{"formula": "a-Si₃N₄ with 4.3 NH₂/nm² and 4.3 NH/nm²", "case": "reaction N-H* + hexyne → N-(hexyne·H)* (hexyne = 3-hexyne), 10 Pa gas pressure, 1.16 nm² cell", "xc": "transition-state theory on HSE06-D3(BJ)//r2SCAN+rVV10", "remark": "r2SCAN+rVV10 missed its lab check on sticking probabilities; its edge-sharing tetrahedra may be unusually reactive; one patch of a glass that a learned potential made; the slab has a lower form", "Arrhenius activation energy of the reaction from the adsorbed state (250 °C) [eV]": 1.96, "log10 of the rate constant of the reaction from the adsorbed state in s⁻¹ (250 °C)": -7.8, "log10 of the reverse rate constant in s⁻¹ (250 °C)": -13.2, "log10 of the reaction probability per collision (250 °C)": -17.7}
{"formula": "a-SiO₂ (4.1 OH/nm²)", "case": "reaction O-H* + HfCp(NMe2)3 → O-Hf(C5H5)(NMe2)2* + HNMe2 (HfCp(NMe2)3 = (cyclopentadienyl)tris(dimethylamido)hafnium) at a full inhibitor layer of pivalic acid (bound by tBuCOOH + OH* → C5H9O2* + H2O; 2.8 per nm²), 10 Pa gas pressure, 1.45 nm² cell", "xc": "transition-state theory on optB88-vdW//r2SCAN+rVV10", "remark": "not checked against measurements; a spectator ligand has slipped on or left its metal; one patch of a glass that a learned potential made; the slab has a lower form; with estimated vibrations", "Arrhenius activation energy of the reaction from the adsorbed state (250 °C) [eV]": 1.42, "log10 of the rate constant of the reaction from the adsorbed state in s⁻¹ (250 °C)": -4.5, "log10 of the reverse rate constant in s⁻¹ (250 °C)": 10.0, "log10 of the reaction probability per collision (250 °C)": -12.5}
{"formula": "bare TiN(100)", "case": "reaction Ru(PhEt)(Et-chd) → Ru(PhEt)* + Et-chd* (Ru(PhEt)(Et-chd) = (1-ethyl-1,4-cyclohexadiene)(ethylbenzene)ruthenium) at a full inhibitor layer of pyridine (bound by pyridine → C5H4N* + ½ H2; 4.5 per nm²), less one molecule per cell,, 1.78 nm² cell, gas at 10 Pa", "xc": "transition-state theory on r2SCAN+rVV10", "remark": "not checked against measurements; from a constrained structure, not a true saddle; its electronic state is in doubt; with estimated vibrations", "Arrhenius activation energy of the reaction from the adsorbed state (250 °C) [eV]": 4.40, "log10 of the prefactor of the reaction from the adsorbed state in s⁻¹ (250 °C)": 13.9, "log10 of the rate constant of the reaction from the adsorbed state in s⁻¹ (250 °C)": -28.5}
{"formula": "Al₂O₃ (amorphous, bare surface)", "case": "reaction HfCl4 → HfCl3* + Cl*, 10 Pa gas pressure, 1.11 nm² cell", "xc": "transition-state theory on optB88-vdW//r2SCAN+rVV10", "remark": "r2SCAN+rVV10 missed its lab check on sticking probabilities; one patch of a glass that a learned potential made", "Arrhenius activation energy of the reaction from the adsorbed state (250 °C) [eV]": 0.45, "log10 of the rate constant of the reaction from the adsorbed state in s⁻¹ (250 °C)": 7.8, "log10 of the reverse rate constant in s⁻¹ (250 °C)": 6.1, "log10 of the forward rate per site in s⁻¹, ignoring the reverse reaction (250 °C)": 4.1}
{"formula": "a-HfO₂ (6.7 OH/nm²)", "case": "reaction O-H* + HfCp2Me2 → O-Hf(C5H5)2Me* + CH4 (HfCp2Me2 = bis(cyclopentadienyl)dimethylhafnium) at a full inhibitor layer of (dimethylamino)trimethylsilane (bound by SiMe3(NMe2) + H* → SiC3H9* + C2H7N; 2.5 per nm²), less one molecule per cell,, 10 Pa gas pressure, 1.19 nm² cell", "xc": "transition-state theory on ωB97M-V//r2SCAN+rVV10", "remark": "not checked against measurements; one patch of a glass that a learned potential made; with estimated vibrations", "Arrhenius activation energy of the reaction from the adsorbed state (250 °C) [eV]": 1.37, "log10 of the rate constant of the reaction from the adsorbed state in s⁻¹ (250 °C)": -2.0, "log10 of the reverse rate constant in s⁻¹ (250 °C)": -10.2, "log10 of the reaction probability per collision (250 °C)": -8.9}
{"formula": "Ru(0001) (clean surface)", "case": "reaction Hf(NEtMe)4 → C12H31HfN4* + H* (by C-H scission; Hf(NEtMe)4 = tetrakis(ethylmethylamido)hafnium) at a full inhibitor layer of ethanol (bound by EtOH → C2H5O* + ½ H2; 5.7 per nm²), less one molecule per cell,, 10 Pa gas pressure, 1.57 nm² cell", "xc": "transition-state theory on optB88-vdW//r2SCAN+rVV10", "remark": "not checked against measurements; with estimated vibrations", "Arrhenius activation energy of the reaction from the adsorbed state (250 °C) [eV]": 0.78, "log10 of the rate constant of the reaction from the adsorbed state in s⁻¹ (250 °C)": 2.2, "log10 of the reverse rate constant in s⁻¹ (250 °C)": 7.1, "log10 of the reaction probability per collision (250 °C)": -9.9}
{"formula": "W(110) (clean surface)", "case": "reaction [C2H3O2]* + WCl5 → Cl* + [C2H3O2]WCl4* at a full inhibitor layer of acetic acid (bound by AcOH → C2H3O2* + ½ H2; 7.4 per nm²), 10 Pa gas pressure, 1.48 nm² cell", "xc": "transition-state theory on optB88-vdW//r2SCAN+rVV10", "remark": "not checked against measurements; from a constrained structure, not a true saddle; the adsorbed precursor is ionized, so this holds only at about one per cell; with estimated vibrations", "Arrhenius activation energy of the reaction from the adsorbed state (400 °C) [eV]": 4.34, "log10 of the rate constant of the reaction from the adsorbed state in s⁻¹ (400 °C)": -19.9}
{"formula": "Mo(110) (clean surface)", "case": "reaction [S]* + Mo(CO)6 → [S]Mo(CO)5* + CO at a full inhibitor layer of benzenethiol (bound by PhSH → C6H5* + S* + ½ H2; 2.0 per nm²), 10 Pa gas pressure, 1.54 nm² cell", "xc": "transition-state theory on rev-vdW-DF2//r2SCAN+rVV10", "remark": "not checked against measurements; an unconfirmed saddle; with estimated vibrations", "Arrhenius activation energy of the reaction from the adsorbed state (250 °C) [eV]": 0.44, "log10 of the rate constant of the reaction from the adsorbed state in s⁻¹ (250 °C)": 4.7, "log10 of the reverse rate constant in s⁻¹ (250 °C)": 0.1, "log10 of the reaction probability per collision (250 °C)": -8.8}
{"formula": "disordered RuO₂ layer on Ru(0001), with 3.8 OH per nm² (a model of ruthenium's native oxide)", "case": "reaction [C6H5N]H* + Hf(NMe2)4 → [C6H5N]Hf(NMe2)3* + HNMe2 (Hf(NMe2)4 = tetrakis(dimethylamido)hafnium) at a full inhibitor layer of aniline (bound by aniline + OH* → C6H6N* + H2O; 3.8 per nm²), less one molecule per cell,, 10 Pa gas pressure, 1.57 nm² cell", "xc": "transition-state theory on optB88-vdW//r2SCAN+rVV10", "remark": "not checked against measurements; its electronic state is in doubt; one patch of a glass that a learned potential made; with estimated vibrations", "Arrhenius activation energy of the reaction from the adsorbed state (250 °C) [eV]": 1.03, "log10 of the rate constant of the reaction from the adsorbed state in s⁻¹ (250 °C)": 0.1, "log10 of the reverse rate constant in s⁻¹ (250 °C)": 1.7, "log10 of the reaction probability per collision (250 °C)": -7.8}
{"formula": "amorphous Ta2O5 with 4.7 OH per nm², carrying the product of O-H* + MoF6 → O-MoF5* + HF", "case": "reaction MoF5* + H2 → MoHF4* + HF, 1.27 nm² cell, gas at 10 Pa", "xc": "transition-state theory on rev-vdW-DF2//r2SCAN+rVV10", "remark": "not checked against measurements; a lower path may exist; one patch of a glass that a learned potential made; the precursor's own reaction is doubtful; the slab has a lower form", "Arrhenius activation energy of the reaction from the adsorbed state (250 °C) [eV]": 1.42, "log10 of the rate constant of the reaction from the adsorbed state in s⁻¹ (250 °C)": -3.9, "log10 of the reverse rate constant in s⁻¹ (250 °C)": 10.0, "log10 of the reaction probability per collision (250 °C)": -16.8}
{"formula": "Cu₂O(100) with 5.6 bridging OH/nm² (model of native copper oxide)", "case": "reaction OH* + aniline → NHPh* + H2O, 10 Pa gas pressure, 1.43 nm² cell", "xc": "transition-state theory on r2SCAN+rVV10", "remark": "this method missed its lab check on sticking probabilities", "Arrhenius activation energy of the reaction from the adsorbed state (250 °C) [eV]": 0.52, "log10 of the prefactor of the reaction from the adsorbed state in s⁻¹ (250 °C)": 12.3, "log10 of the rate constant of the reaction from the adsorbed state in s⁻¹ (250 °C)": 7.3, "log10 of the reverse rate constant in s⁻¹ (250 °C)": 6.5, "log10 of the reaction probability per collision (250 °C)": -2.4}
{"formula": "clean C54-TiSi₂(001) surface", "case": "reaction [C4H7O]* + Ru(tmm)(CO)3 → [C4H7O]Ru(tmm)(CO)2* + CO (Ru(tmm)(CO)3 = tricarbonyl(trimethylenemethane)ruthenium) at a full inhibitor layer of butanal (bound by butanal → C4H7O* + H*; 3.8 per nm²), less one molecule per cell,, 10 Pa gas pressure, 1.57 nm² cell", "xc": "transition-state theory on r2SCAN+rVV10", "remark": "not checked against measurements; a spectator ligand has slipped on or left its metal; the slab has a lower form; with estimated vibrations", "Arrhenius activation energy of the reaction from the adsorbed state (250 °C) [eV]": 1.68, "log10 of the prefactor of the reaction from the adsorbed state in s⁻¹ (250 °C)": 11.4, "log10 of the rate constant of the reaction from the adsorbed state in s⁻¹ (250 °C)": -4.8, "log10 of the reverse rate constant in s⁻¹ (250 °C)": 12.1, "Arrhenius activation energy of desorption of the gaseous product (250 °C) [eV]": 0.41, "log10 of the prefactor of desorption of the gaseous product in s⁻¹ (250 °C)": 15.6}
{"formula": "OH-terminated wz-CoO(0001), 5.7 bridge-bonded OH per nm², a model for cobalt's native oxide", "case": "reaction O-H* + Hf(NMe2)4 → O-Hf(NMe2)3* + HNMe2 (Hf(NMe2)4 = tetrakis(dimethylamido)hafnium) at a full inhibitor layer of acetylacetone (enol) (bound by Hacac + OH* → C5H7O2* + H2O; 2.8 per nm²), 10 Pa gas pressure, 1.40 nm² cell", "xc": "transition-state theory on r2SCAN+rVV10", "remark": "not checked against measurements; from a constrained structure, not a true saddle; the true top may be higher; with estimated vibrations", "Arrhenius activation energy of the reaction from the adsorbed state (250 °C) [eV]": 1.55, "log10 of the prefactor of the reaction from the adsorbed state in s⁻¹ (250 °C)": 9.9, "log10 of the rate constant of the reaction from the adsorbed state in s⁻¹ (250 °C)": -5.1, "log10 of the reverse rate constant in s⁻¹ (250 °C)": 7.4, "log10 of the reaction probability per collision (250 °C)": -17.9}
{"formula": "dimerized Si(100)-(2×1) surface saturated with one H atom per dimer atom", "case": "reaction Si-H* + HfCl4 → Si-Cl* + HfHCl3, 10 Pa gas pressure, 1.18 nm² cell", "xc": "transition-state theory on optB88-vdW//r2SCAN+rVV10", "remark": "r2SCAN+rVV10 missed its lab check on sticking probabilities", "Arrhenius activation energy of the reaction from the adsorbed state (250 °C) [eV]": 1.14, "log10 of the rate constant of the reaction from the adsorbed state in s⁻¹ (250 °C)": 1.0, "log10 of the reverse rate constant in s⁻¹ (250 °C)": 10.6, "log10 of the reaction probability per collision (250 °C)": -10.8}
{"formula": "a-TiO₂ (4.1 OH/nm²)", "case": "reaction O-H* + Ru(dmpd)2 → O-Ru(dmpd)* + Hdmpd (Ru(dmpd)2 = bis(2,4-dimethylpentadienyl)ruthenium), 10 Pa gas pressure, 1.46 nm² cell", "xc": "transition-state theory on optB88-vdW//r2SCAN+rVV10", "remark": "r2SCAN+rVV10 missed its lab check on sticking probabilities; one patch of a glass that a learned potential made", "Arrhenius activation energy of the reaction from the adsorbed state (250 °C) [eV]": 0.56, "log10 of the rate constant of the reaction from the adsorbed state in s⁻¹ (250 °C)": 6.6, "log10 of the reverse rate constant in s⁻¹ (250 °C)": 6.0, "log10 of the forward rate per site in s⁻¹, ignoring the reverse reaction (250 °C)": 4.1}
{"formula": "Cu(111) (clean surface)", "case": "reaction EtSH → SEt* + H* (by S-H scission; EtSH = ethanethiol), 10 Pa gas pressure, 0.88 nm² cell", "xc": "transition-state theory on rev-vdW-DF2//r2SCAN+rVV10", "remark": "this method missed its lab check on sticking probabilities", "Arrhenius activation energy of the reaction from the adsorbed state (250 °C) [eV]": 0.34, "log10 of the rate constant of the reaction from the adsorbed state in s⁻¹ (250 °C)": 9.7, "log10 of the reverse rate constant in s⁻¹ (250 °C)": 4.3, "log10 of the reaction probability per collision (250 °C)": -0.6}